{"formula": "Si(110), with one H on each top Si atom", "case": "reaction Si-H* + AsH3 → Si-AsH2* + H2, 1.25 nm² cell, gas at 10 Pa", "xc": "transition-state theory on r²SCAN+rVV10", "remark": "not checked against measurements", "log10 of the prefactor of desorption of the gaseous product in s⁻¹ (250 °C)": 11.6, "log10 of the rate constant of desorption of the gaseous product in s⁻¹ (250 °C)": 12.1}